Relaxed structures from a DFT study of these cases:
- a regular Sn-Al bond with added F near the interface of amorphous Al2O3 on SnO(001)
- a regular Sn-Al bond near the interface of amorphous Al2O3 on SnO(001)

They can include metastable forms and reference structures, such as a clean host or a free molecule. Learned potentials proposed many of the starting structures, and made any amorphous part.

A periodic cell (Al50FO123Sn48, charge -1), relaxed in r2SCAN+rVV10:
222
Lattice="10.7281 0 0 0 10.7281 0 0 0 28.4067" pbc="T T T"
Sn 10.246 4.809 1.32
Sn 7.177 2.056 1.543
Sn 7.166 7.507 1.453
Sn 9.735 10.192 1.548
Sn 1.952 2.064 1.699
Sn 4.745 4.695 1.678
Sn 1.911 7.508 1.819
Sn 4.278 10.094 1.909
O 8.872 6.281 2.113
O 8.86 3.372 2.202
O 0.365 0.786 2.704
O 3.384 6.101 2.715
O 0.328 8.848 2.716
O 8.356 8.832 2.706
O 5.686 0.692 2.796
O 8.366 0.786 2.817
O 0.734 3.458 2.831
O 0.708 6.143 2.845
O 6.115 6.075 2.806
O 5.667 8.737 2.812
O 3.444 3.407 2.88
O 6.17 3.358 2.976
O 3.012 0.733 3.082
O 2.998 8.742 3.166
Sn 7.626 4.79 3.723
Sn 9.791 7.394 3.726
Sn 9.857 2.203 3.759
Sn 7.099 10.111 3.933
Sn 1.991 4.754 3.983
Sn 4.612 7.33 4.026
Sn 4.628 2.086 4.081
Sn 1.565 10.159 4.065
F 6.758 4.396 5.773
Sn 7.12 1.921 6.549
Sn 9.91 4.611 6.548
Sn 7.129 7.225 6.545
Sn 1.781 1.979 6.59
Sn 4.547 4.561 6.561
Sn 1.792 7.288 6.58
Sn 4.378 9.939 6.572
Sn 9.71 9.982 6.55
O 5.705 0.499 7.713
O 0.357 0.621 7.651
O 3.029 0.574 7.73
O 8.552 3.223 7.663
O 8.542 5.924 7.693
O 3.146 5.967 7.74
O 5.722 8.565 7.676
O 8.407 8.596 7.736
O 0.351 8.66 7.671
O 8.404 0.543 7.807
O 3.15 3.24 7.801
O 5.818 3.161 7.824
O 0.486 3.293 7.8
O 5.832 5.902 7.787
O 0.5 5.981 7.769
O 3.054 8.634 7.798
Sn 9.806 1.907 8.848
Sn 7.207 4.554 8.823
Sn 9.814 7.286 8.842
Sn 1.678 9.981 8.836
Sn 4.443 1.861 8.894
Sn 1.844 4.62 8.892
Sn 4.462 7.252 8.873
Sn 7.048 9.916 8.854
Sn 1.783 1.793 11.297
Sn 9.924 4.445 11.274
Sn 4.617 4.482 11.328
Sn 1.89 7.209 11.319
Sn 7.103 7.191 11.33
Sn 9.718 9.929 11.307
Sn 7.115 1.798 11.373
Sn 4.362 9.85 11.406
O 0.321 0.512 12.404
O 3.243 3.126 12.394
O 8.578 3.148 12.436
O 3.262 5.829 12.425
O 8.615 5.831 12.403
O 0.351 8.545 12.4
O 5.693 0.459 12.527
O 0.535 3.168 12.505
O 5.945 5.815 12.544
O 0.586 5.862 12.468
O 5.742 8.513 12.516
O 2.999 0.475 12.57
O 8.363 0.451 12.571
O 5.896 3.14 12.615
O 8.421 8.49 12.591
O 3.046 8.507 12.671
Sn 9.867 7.166 13.378
Sn 1.944 4.45 13.547
Sn 4.434 1.819 13.699
Sn 9.841 1.841 13.66
Sn 7.271 4.483 13.672
Sn 4.487 7.14 13.73
Sn 1.653 9.901 13.688
Sn 7.046 9.859 13.695
O 10.468 4.566 15.62
Al 10.391 6.529 15.883
O 1.499 6.262 16.061
O 3.083 8.802 16.423
Al 1.369 4.529 16.51
O 0.099 8.2 16.674
O 8.93 6.062 16.922
Al 1.876 7.72 16.95
O 2.59 3.5 17.063
Al 9.521 4.387 17.097
O 8.882 0.054 17.314
O 0.56 1.62 17.319
O 8.626 2.973 17.582
Al 9.866 9.299 17.638
Al 3.863 9.794 17.582
O 5.8 4.041 17.673
Al 2.183 2.012 17.821
O 3.386 0.71 17.899
Al 9.692 1.529 17.885
O 0.275 4.707 18.049
O 8.306 8.544 17.968
O 5.646 9.41 17.978
Al 7.327 10.217 18.177
Al 6.955 2.98 18.375
Al 8.351 6.851 18.385
O 4.362 6.687 18.489
O 6.697 1.236 18.697
O 1.722 7.105 18.652
O 6.751 6.642 18.924
Al 5.73 5.147 19.021
Al 5.523 7.909 18.976
O 3.054 9.316 19.105
O 10.702 9.437 19.212
Al 0.488 5.911 19.361
O 9.578 1.247 19.608
O 9.448 6.19 19.591
O 2.191 1.942 19.686
Al 3.223 6.16 19.69
Al 3.006 0.277 19.823
O 7.08 4.084 19.804
Al 1.573 8.576 19.931
O 7.67 10.119 19.966
O 1.881 5.013 20.189
O 4.559 5.148 20.434
Al 6.418 0.783 20.467
Al 9.528 10.087 20.453
O 4.554 0.583 20.655
O 5.667 8.402 20.706
Al 2.086 3.309 20.811
O 0.533 7.28 20.779
O 2.982 7.357 21.034
Al 9.974 2.031 21.085
O 1.878 9.999 21.088
O 8.929 8.475 21.308
O 6.231 2.301 21.42
Al 9.403 6.688 21.366
Al 7.214 9.007 21.534
O 0.565 3.062 21.606
Al 7.235 3.889 21.575
O 10.049 0.406 21.84
O 3.552 3.169 21.803
O 8.837 3.157 21.831
O 7.851 5.809 21.896
Al 4.443 7.925 21.916
Al 4.612 1.793 21.972
Al 1.469 6.433 22.082
O 6.847 10.684 22.104
Al 4.327 4.843 22.228
O 10.564 5.591 22.355
O 4.971 6.494 22.735
Al 2.079 9.485 22.749
Al 10.095 3.91 22.938
O 2.612 5.286 22.898
O 6.002 4.324 23.011
O 3.84 9.219 22.966
Al 6.715 6.344 23.147
O 6.894 8.236 23.094
O 1.47 7.851 23.232
Al 7.371 0.6 23.624
Al 10.486 0.57 23.561
O 4.373 1.076 23.56
O 1.354 10.619 23.846
O 10.47 2.294 23.931
O 7.273 2.263 24.116
O 8.932 10.663 24.129
O 9.096 4.398 24.348
Al 4.647 9.969 24.372
O 3.98 3.667 24.646
Al 2.637 4.819 24.633
Al 5.846 3.344 24.678
O 7.143 6.621 24.849
O 6.397 10.39 24.826
Al 1.418 7.442 24.943
Al 6.918 8.434 24.903
Al 3.718 1.817 25.106
O 1.05 4.291 25.191
O 5.12 8.388 25.235
Al 8.371 2.969 25.425
O 2.86 6.433 25.407
O 10.639 6.713 25.457
Al 0.47 2.533 25.578
O 3.59 10.614 25.649
O 2.078 1.832 25.704
Al 10.068 5.017 25.712
O 1.414 8.904 25.818
Al 1.674 10.718 25.832
O 5.282 2.029 25.89
O 6.969 4.011 25.898
Al 9.08 10.583 25.924
O 10.675 0.582 25.958
O 8.449 8.848 26.025
Al 7.04 5.694 26.347
Al 4.295 7.206 26.289
Al 6.306 0.737 26.439
O 8.011 1.182 26.406
O 9.833 3.308 26.453
Al 9.566 7.538 26.679
O 8.746 5.956 26.872
O 5.503 6.186 26.954
O 3.422 8.247 27.422
Al 3.867 10.002 27.445
Al 1.588 8.67 27.624
O 5.529 10.473 27.579
O 2.099 10.4 27.688
O 10.656 8.142 27.875

A periodic cell (Al50FO123Sn48, net moment 1 μB), relaxed in r2SCAN+rVV10:
222
Lattice="10.7281 0 0 0 10.7281 0 0 0 28.4067" pbc="T T T"
Sn 10.228 4.797 1.375
Sn 7.188 7.538 1.467
Sn 7.179 2.063 1.593
Sn 9.774 10.182 1.589
Sn 1.944 2.032 1.735
Sn 4.719 4.681 1.683
Sn 1.927 7.474 1.833
Sn 4.315 10.089 1.916
O 8.856 6.278 2.181
O 8.821 3.416 2.347
O 5.713 0.706 2.834
O 0.383 0.756 2.789
O 3.373 6.06 2.778
O 6.094 6.093 2.76
O 0.373 8.821 2.755
O 8.4 8.84 2.758
O 8.388 0.798 2.859
O 0.714 3.425 2.869
O 3.413 3.377 2.904
O 0.702 6.11 2.866
O 5.713 8.752 2.855
O 6.133 3.383 2.993
O 3.038 0.706 3.114
O 3.041 8.707 3.178
Sn 7.6 4.832 3.731
Sn 9.866 2.177 3.831
Sn 9.815 7.394 3.769
Sn 1.981 4.726 4.009
Sn 4.628 7.322 4.032
Sn 7.129 10.116 3.969
Sn 4.623 2.085 4.1
Sn 1.615 10.119 4.097
F 6.706 4.317 5.777
Sn 7.098 1.913 6.54
Sn 9.884 4.592 6.509
Sn 7.137 7.226 6.521
Sn 9.747 9.971 6.534
Sn 1.779 1.946 6.578
Sn 4.527 4.534 6.553
Sn 1.81 7.261 6.559
Sn 4.417 9.927 6.571
O 8.519 3.216 7.648
O 3.052 0.547 7.711
O 5.724 0.489 7.737
O 0.38 0.596 7.668
O 3.137 5.937 7.745
O 5.82 5.891 7.747
O 8.529 5.913 7.663
O 0.486 5.953 7.723
O 0.391 8.634 7.655
O 5.763 8.557 7.683
O 8.445 8.588 7.705
O 8.426 0.535 7.769
O 5.784 3.148 7.825
O 3.119 3.212 7.793
O 0.455 3.27 7.752
O 3.093 8.607 7.766
Sn 9.799 1.899 8.828
Sn 7.189 4.549 8.802
Sn 9.825 7.266 8.812
Sn 1.712 9.95 8.826
Sn 7.089 9.907 8.846
Sn 4.431 1.845 8.898
Sn 1.812 4.595 8.869
Sn 4.473 7.232 8.86
Sn 1.776 1.781 11.281
Sn 9.907 4.439 11.258
Sn 4.599 4.476 11.307
Sn 1.891 7.196 11.298
Sn 7.115 7.185 11.309
Sn 9.741 9.916 11.293
Sn 7.111 1.797 11.354
Sn 4.386 9.844 11.384
O 0.335 0.495 12.399
O 3.22 3.113 12.361
O 8.555 3.144 12.417
O 0.572 5.845 12.428
O 3.253 5.82 12.405
O 8.607 5.83 12.388
O 0.38 8.525 12.38
O 8.376 0.447 12.521
O 3.014 0.46 12.528
O 5.707 0.458 12.508
O 0.513 3.155 12.472
O 5.936 5.811 12.499
O 5.77 8.51 12.491
O 8.453 8.491 12.548
O 5.874 3.142 12.579
O 3.073 8.499 12.619
Sn 9.876 7.156 13.368
Sn 1.926 4.44 13.534
Sn 9.836 1.835 13.644
Sn 4.427 1.816 13.677
Sn 7.252 4.481 13.653
Sn 4.493 7.134 13.706
Sn 1.68 9.885 13.672
Sn 7.069 9.857 13.671
O 10.473 4.569 15.618
Al 10.399 6.53 15.889
O 1.507 6.26 16.054
O 3.089 8.803 16.407
Al 1.364 4.533 16.53
O 0.104 8.203 16.658
O 8.934 6.066 16.915
Al 1.885 7.72 16.948
O 2.593 3.493 17.032
Al 9.52 4.39 17.098
O 8.884 0.054 17.301
O 0.559 1.627 17.3
O 8.626 2.974 17.567
Al 9.869 9.3 17.632
Al 3.866 9.793 17.575
O 5.804 4.045 17.665
Al 2.185 2.01 17.808
O 3.388 0.71 17.883
Al 9.693 1.53 17.874
O 0.276 4.711 18.05
O 8.309 8.546 17.96
O 5.649 9.411 17.97
Al 7.33 10.22 18.175
Al 6.956 2.98 18.37
Al 8.353 6.855 18.383
O 4.359 6.694 18.483
O 1.72 7.109 18.646
O 6.699 1.238 18.691
O 6.752 6.644 18.917
Al 5.735 5.147 19.017
Al 5.526 7.911 18.973
O 3.05 9.321 19.094
O 10.704 9.439 19.205
Al 0.491 5.918 19.365
O 9.579 1.253 19.596
O 9.45 6.192 19.588
O 2.194 1.947 19.672
Al 3.229 6.163 19.689
Al 3.008 0.281 19.816
O 7.085 4.085 19.798
Al 1.574 8.581 19.927
O 7.673 10.123 19.962
O 1.886 5.015 20.183
O 4.565 5.154 20.432
Al 9.53 10.089 20.447
Al 6.421 0.786 20.463
O 4.556 0.588 20.649
O 5.67 8.405 20.702
Al 2.088 3.311 20.803
O 0.535 7.284 20.777
O 2.984 7.362 21.03
Al 9.974 2.039 21.072
O 1.881 10.004 21.083
O 8.931 8.479 21.305
O 6.235 2.305 21.417
Al 9.405 6.692 21.364
Al 7.217 9.011 21.532
O 0.566 3.065 21.598
Al 7.237 3.894 21.57
O 10.049 0.414 21.828
O 3.553 3.174 21.799
O 8.839 3.16 21.83
O 7.853 5.814 21.894
Al 4.446 7.928 21.911
Al 4.614 1.798 21.965
Al 1.471 6.439 22.081
O 6.849 10.688 22.102
Al 4.33 4.848 22.226
O 10.568 5.596 22.353
O 4.974 6.499 22.735
Al 2.083 9.492 22.745
Al 10.098 3.914 22.932
O 2.615 5.294 22.898
O 6.006 4.328 23.01
O 3.844 9.222 22.963
Al 6.719 6.348 23.146
O 6.899 8.242 23.096
O 1.475 7.858 23.231
Al 10.491 0.582 23.542
Al 7.378 0.61 23.617
O 4.379 1.081 23.556
O 1.353 10.624 23.845
O 10.479 2.302 23.931
O 7.282 2.27 24.122
O 8.941 10.678 24.127
O 9.105 4.406 24.35
Al 4.657 9.978 24.359
O 3.987 3.676 24.645
Al 2.644 4.827 24.632
Al 5.854 3.353 24.675
O 6.406 10.399 24.826
O 7.145 6.627 24.851
Al 1.431 7.45 24.94
Al 6.927 8.441 24.903
Al 3.724 1.831 25.096
O 1.06 4.299 25.2
O 5.128 8.401 25.247
Al 8.378 2.982 25.426
O 2.874 6.441 25.411
O 10.654 6.722 25.468
Al 0.476 2.54 25.579
O 3.593 10.615 25.637
O 2.086 1.838 25.702
Al 10.08 5.025 25.709
Al 1.675 0.002 25.819
O 1.416 8.913 25.819
O 5.285 2.036 25.887
O 6.973 4.021 25.903
Al 9.087 10.597 25.918
O 10.682 0.592 25.977
O 8.464 8.859 26.032
Al 4.309 7.21 26.295
Al 6.31 0.743 26.431
O 8.014 1.186 26.42
Al 7.052 5.705 26.35
O 9.84 3.319 26.457
Al 9.582 7.549 26.684
O 8.756 5.97 26.882
O 5.527 6.21 26.984
O 3.427 8.25 27.432
Al 3.875 10.005 27.405
Al 1.598 8.683 27.611
O 5.523 10.499 27.591
O 2.118 10.407 27.693
O 10.675 8.141 27.897

A periodic cell (Al50FO123Sn48, charge +1), relaxed in HSE06+D3(BJ):
222
Lattice="10.7281 0 0 0 10.7281 0 0 0 28.4067" pbc="T T T"
Sn 4.402 4.639 1.545
Sn 7.119 7.516 1.55
Sn 7.12 1.697 1.56
Sn 10.205 4.735 1.554
Sn 1.874 1.972 1.712
Sn 9.78 10.1 1.664
Sn 1.805 7.475 1.852
Sn 4.291 9.946 1.867
O 8.758 3.381 2.573
O 5.913 5.872 2.625
O 8.601 6.053 2.634
O 3.225 6.029 2.735
O 5.729 0.513 2.78
O 0.395 0.738 2.805
O 6.043 3.158 2.763
O 5.689 8.559 2.835
O 8.399 8.732 2.839
O 3.343 3.333 2.919
O 0.658 3.417 2.872
O 0.561 6.123 2.912
O 0.345 8.806 2.87
O 3.05 0.647 3.03
O 8.404 0.697 2.967
Sn 7.329 4.611 3.248
O 3.013 8.664 3.193
Sn 4.537 1.952 4.049
Sn 9.875 2.051 3.964
Sn 1.94 4.678 4.043
Sn 9.806 7.405 3.982
Sn 7.117 10.01 4.046
Sn 4.476 7.272 4.058
Sn 1.645 10.111 4.138
F 7.371 4.603 5.189
Sn 7.215 1.881 6.53
Sn 4.609 4.565 6.527
Sn 9.995 4.619 6.525
Sn 7.201 7.27 6.525
Sn 1.847 1.943 6.556
Sn 1.837 7.296 6.556
Sn 4.422 9.925 6.559
Sn 9.77 9.98 6.556
O 5.775 0.521 7.617
O 0.412 0.612 7.603
O 8.653 3.245 7.596
O 3.262 5.932 7.608
O 8.635 5.946 7.619
O 5.766 8.575 7.639
O 0.397 8.651 7.625
O 3.092 0.561 7.696
O 3.272 3.241 7.669
O 5.956 3.203 7.703
O 0.595 3.287 7.722
O 5.947 5.894 7.683
O 0.593 5.972 7.72
O 8.453 8.618 7.718
O 8.459 0.566 7.757
O 3.091 8.606 7.756
Sn 4.538 1.883 8.821
Sn 9.889 1.927 8.811
Sn 1.94 4.609 8.826
Sn 7.305 4.57 8.784
Sn 4.53 7.233 8.819
Sn 9.879 7.282 8.818
Sn 7.1 9.933 8.835
Sn 1.739 9.97 8.819
Sn 10.005 4.466 11.248
Sn 1.855 1.818 11.272
Sn 7.192 1.821 11.329
Sn 4.684 4.515 11.292
Sn 1.937 7.232 11.297
Sn 7.173 7.218 11.309
Sn 9.774 9.93 11.297
Sn 4.413 9.881 11.365
O 0.381 0.525 12.337
O 3.317 3.16 12.336
O 8.691 5.846 12.337
O 5.749 0.494 12.44
O 8.66 3.16 12.373
O 0.644 5.878 12.417
O 3.327 5.863 12.363
O 0.394 8.546 12.375
O 5.79 8.547 12.44
O 3.061 0.501 12.518
O 8.418 0.457 12.509
O 0.618 3.182 12.452
O 5.978 3.172 12.537
O 6.016 5.846 12.49
O 3.094 8.541 12.602
O 8.473 8.488 12.567
Sn 9.923 7.165 13.359
Sn 2.01 4.482 13.519
Sn 4.51 1.855 13.641
Sn 9.916 1.861 13.611
Sn 7.341 4.502 13.615
Sn 7.091 9.888 13.643
Sn 4.541 7.176 13.677
Sn 1.72 9.924 13.653
O 10.475 4.566 15.644
Al 10.39 6.525 15.899
O 1.494 6.264 16.077
O 3.059 8.808 16.427
Al 1.347 4.545 16.565
O 0.079 8.206 16.668
O 8.927 6.063 16.924
O 2.557 3.472 17.02
Al 1.856 7.728 16.965
Al 9.518 4.391 17.121
O 8.856 0.05 17.316
O 0.524 1.622 17.324
O 8.613 2.983 17.596
Al 9.841 9.296 17.646
Al 3.837 9.789 17.598
O 5.789 4.043 17.68
Al 2.149 2.005 17.819
O 3.348 0.703 17.902
Al 9.662 1.525 17.894
O 8.283 8.545 17.973
O 5.624 9.412 17.985
O 0.265 4.722 18.076
Al 7.306 10.221 18.193
Al 6.937 2.985 18.389
Al 8.333 6.854 18.385
O 4.341 6.697 18.499
O 6.682 1.241 18.71
O 1.7 7.117 18.662
O 6.732 6.639 18.913
Al 5.707 5.15 19.022
Al 5.512 7.908 18.978
O 3.023 9.325 19.113
O 10.675 9.439 19.215
Al 0.468 5.935 19.382
O 9.55 1.242 19.611
O 9.429 6.204 19.595
O 2.173 1.958 19.682
Al 3.204 6.177 19.701
Al 2.982 0.289 19.819
O 7.045 4.087 19.816
Al 1.545 8.592 19.933
O 7.644 10.123 19.977
O 1.859 5.034 20.21
O 4.532 5.155 20.432
Al 6.39 0.786 20.472
Al 9.502 10.091 20.45
O 4.528 0.601 20.653
O 5.652 8.399 20.706
Al 2.062 3.321 20.809
O 0.511 7.295 20.784
O 2.96 7.366 21.043
Al 9.948 2.036 21.076
O 1.854 10.01 21.088
O 8.903 8.482 21.314
O 6.216 2.298 21.436
Al 9.381 6.699 21.366
Al 7.192 9.014 21.529
O 0.534 3.071 21.591
Al 7.211 3.893 21.577
O 10.024 0.414 21.831
O 3.525 3.179 21.806
O 8.812 3.158 21.829
O 7.836 5.813 21.906
Al 4.426 7.926 21.906
Al 4.589 1.809 21.961
Al 1.455 6.435 22.069
O 6.811 10.683 22.107
Al 4.305 4.853 22.217
O 10.547 5.601 22.347
O 4.953 6.499 22.73
Al 2.059 9.482 22.736
Al 10.073 3.92 22.907
O 2.596 5.298 22.904
O 5.976 4.327 23.01
O 3.82 9.217 22.96
Al 6.692 6.357 23.133
O 6.867 8.246 23.093
O 1.461 7.851 23.229
Al 10.463 0.585 23.534
Al 7.347 0.621 23.605
O 4.359 1.085 23.55
O 1.319 10.613 23.836
O 10.456 2.304 23.92
O 7.257 2.272 24.133
O 8.907 10.694 24.114
O 9.093 4.409 24.338
Al 4.637 9.99 24.329
Al 2.626 4.827 24.624
Al 5.828 3.354 24.666
O 3.962 3.674 24.65
O 7.102 6.636 24.841
O 6.379 10.403 24.818
Al 1.427 7.443 24.927
Al 6.9 8.445 24.888
Al 3.698 1.839 25.078
O 1.048 4.299 25.206
O 5.107 8.422 25.266
Al 8.359 3.006 25.402
O 2.867 6.435 25.413
O 10.654 6.718 25.465
Al 0.453 2.545 25.554
O 3.564 10.611 25.607
O 2.058 1.83 25.682
Al 10.071 5.026 25.686
Al 1.641 0.002 25.776
O 1.398 8.91 25.803
O 5.254 2.039 25.883
O 6.946 4.032 25.893
Al 9.051 10.603 25.891
O 10.652 0.584 25.964
O 8.447 8.86 26.017
Al 7.037 5.716 26.332
Al 4.298 7.207 26.289
Al 6.275 0.738 26.404
O 7.978 1.165 26.438
O 9.82 3.322 26.442
Al 9.573 7.554 26.653
O 8.74 5.984 26.86
O 5.529 6.238 27.013
Al 3.844 9.988 27.332
O 3.393 8.235 27.429
Al 1.571 8.693 27.579
O 5.465 10.537 27.599
O 2.107 10.405 27.679
O 10.657 8.14 27.887

A periodic cell (Al50FO123Sn48, net moment 1 μB), relaxed in HSE06+D3(BJ):
222
Lattice="10.7281 0 0 0 10.7281 0 0 0 28.4067" pbc="T T T"
Sn 7.141 7.639 1.458
Sn 4.477 4.671 1.589
Sn 10.051 4.754 1.574
Sn 7.108 2.073 1.682
Sn 9.761 10.199 1.672
Sn 1.797 2.008 1.779
Sn 1.82 7.465 1.823
Sn 4.282 10.122 1.87
O 5.897 6.144 2.505
O 8.629 6.229 2.453
O 5.678 0.762 2.8
O 8.604 3.553 2.752
O 3.225 6.038 2.768
O 0.358 8.796 2.804
O 5.709 8.793 2.777
O 8.41 8.87 2.821
O 0.34 0.728 2.913
O 8.355 0.843 2.931
O 3.233 3.343 2.903
O 0.541 3.402 2.926
O 5.923 3.484 2.904
O 0.566 6.101 2.861
O 3.006 0.677 3.095
O 3.032 8.698 3.102
Sn 7.276 4.938 3.612
Sn 9.773 7.447 3.884
Sn 9.802 2.125 4.025
Sn 1.884 4.718 4.024
Sn 4.545 7.349 3.95
Sn 7.08 10.126 4.001
Sn 4.491 2.075 4.086
Sn 1.626 10.089 4.132
F 7.26 4.031 5.525
Sn 7.188 1.826 6.543
Sn 4.58 4.535 6.526
Sn 9.926 4.542 6.529
Sn 7.184 7.168 6.507
Sn 1.821 7.288 6.532
Sn 1.806 1.937 6.559
Sn 4.418 9.919 6.557
Sn 9.741 9.943 6.556
O 0.393 0.589 7.613
O 3.23 5.941 7.615
O 5.763 8.493 7.588
O 0.386 8.632 7.639
O 5.731 0.427 7.733
O 3.06 0.575 7.702
O 5.89 3.122 7.722
O 8.617 3.128 7.655
O 3.223 3.25 7.687
O 5.918 5.827 7.707
O 8.595 5.843 7.658
O 0.558 5.952 7.685
O 8.441 8.507 7.69
O 8.456 0.448 7.837
O 0.545 3.265 7.75
O 3.087 8.618 7.752
Sn 4.492 1.849 8.839
Sn 9.862 1.85 8.841
Sn 7.258 4.483 8.793
Sn 1.898 4.603 8.811
Sn 4.512 7.212 8.799
Sn 9.864 7.227 8.799
Sn 7.084 9.83 8.84
Sn 1.722 9.957 8.806
Sn 9.971 4.409 11.241
Sn 7.169 1.745 11.325
Sn 1.829 1.795 11.259
Sn 4.657 4.476 11.282
Sn 7.152 7.14 11.3
Sn 1.921 7.206 11.281
Sn 9.764 9.882 11.283
Sn 4.401 9.839 11.352
O 0.366 0.491 12.335
O 3.288 3.143 12.346
O 8.627 3.083 12.367
O 0.627 5.85 12.403
O 3.303 5.843 12.361
O 8.674 5.766 12.373
O 0.38 8.517 12.384
O 5.777 8.48 12.424
O 5.734 0.424 12.469
O 8.405 0.384 12.521
O 3.045 0.484 12.506
O 5.949 3.103 12.518
O 0.585 3.154 12.464
O 5.992 5.779 12.512
O 8.454 8.412 12.552
O 3.082 8.522 12.598
Sn 9.91 7.117 13.348
Sn 1.984 4.458 13.508
Sn 4.484 1.811 13.631
Sn 9.892 1.806 13.605
Sn 7.313 4.425 13.615
Sn 7.078 9.81 13.636
Sn 1.707 9.9 13.637
Sn 4.523 7.136 13.666
O 10.485 4.558 15.643
Al 10.4 6.52 15.886
O 1.505 6.262 16.07
O 3.075 8.805 16.428
Al 1.365 4.54 16.544
O 0.093 8.202 16.664
O 8.941 6.059 16.924
O 2.574 3.474 17.022
Al 1.868 7.726 16.955
Al 9.537 4.39 17.122
O 8.878 0.05 17.317
O 0.546 1.616 17.33
O 8.635 2.982 17.603
Al 9.862 9.296 17.643
Al 3.857 9.788 17.592
O 5.808 4.042 17.683
Al 2.171 2.005 17.816
O 3.37 0.702 17.898
Al 9.684 1.524 17.898
O 8.304 8.545 17.969
O 5.646 9.413 17.979
O 0.287 4.721 18.07
Al 7.328 10.22 18.19
Al 6.959 2.986 18.391
Al 8.355 6.854 18.382
O 4.366 6.697 18.495
O 6.704 1.242 18.707
O 1.723 7.119 18.655
O 6.754 6.642 18.912
Al 5.73 5.152 19.022
Al 5.534 7.91 18.974
O 3.053 9.324 19.112
O 10.699 9.44 19.211
Al 0.493 5.934 19.374
O 9.574 1.238 19.616
O 9.454 6.207 19.59
O 2.2 1.957 19.678
Al 3.228 6.179 19.696
Al 3.007 0.288 19.816
O 7.07 4.09 19.814
Al 1.573 8.591 19.929
O 7.669 10.123 19.971
O 1.885 5.035 20.199
O 4.555 5.157 20.428
Al 6.413 0.787 20.469
Al 9.53 10.094 20.451
O 4.552 0.603 20.648
O 5.675 8.404 20.7
Al 2.087 3.323 20.801
O 0.537 7.295 20.777
O 2.985 7.369 21.036
Al 9.975 2.031 21.083
O 1.88 10.009 21.08
O 8.929 8.484 21.309
O 6.237 2.301 21.427
Al 9.405 6.7 21.361
Al 7.217 9.017 21.524
O 0.557 3.078 21.576
Al 7.234 3.893 21.575
O 10.056 0.41 21.835
O 3.549 3.182 21.797
O 8.836 3.159 21.821
O 7.86 5.816 21.898
Al 4.451 7.932 21.905
Al 4.611 1.81 21.958
Al 1.478 6.439 22.067
O 6.837 10.687 22.098
Al 4.328 4.855 22.214
O 10.571 5.602 22.338
O 4.977 6.501 22.72
Al 2.084 9.485 22.732
Al 10.097 3.922 22.903
O 2.62 5.302 22.897
O 5.998 4.331 22.999
O 3.844 9.224 22.954
Al 6.715 6.36 23.126
O 6.888 8.248 23.082
O 1.485 7.853 23.221
O 4.379 1.089 23.543
Al 7.363 0.624 23.601
Al 10.49 0.584 23.55
O 1.353 10.618 23.827
O 10.488 2.312 23.9
O 7.277 2.279 24.117
O 8.922 10.695 24.102
O 9.11 4.41 24.326
Al 4.654 9.989 24.339
O 3.985 3.679 24.638
Al 2.65 4.834 24.622
Al 5.848 3.358 24.66
O 7.127 6.638 24.829
O 6.398 10.406 24.808
Al 1.446 7.446 24.924
Al 6.917 8.448 24.881
Al 3.721 1.836 25.077
O 1.067 4.308 25.189
O 5.125 8.418 25.243
Al 8.376 3.003 25.4
O 2.888 6.442 25.408
O 10.667 6.724 25.447
Al 0.478 2.555 25.539
O 3.591 10.627 25.614
O 2.078 1.839 25.672
Al 10.083 5.032 25.679
Al 1.669 0.004 25.781
O 1.432 8.912 25.793
O 10.67 0.585 25.915
O 5.28 2.046 25.871
O 6.968 4.037 25.88
Al 9.068 10.603 25.881
O 8.459 8.864 25.994
Al 7.054 5.72 26.324
Al 4.316 7.225 26.292
Al 6.3 0.746 26.403
O 8.003 1.179 26.415
O 9.842 3.323 26.423
Al 9.585 7.56 26.641
O 8.761 5.984 26.839
O 5.547 6.244 26.99
O 3.421 8.259 27.429
Al 3.862 10.017 27.373
Al 1.587 8.699 27.582
O 5.503 10.525 27.575
O 2.108 10.418 27.656
O 10.662 8.167 27.855
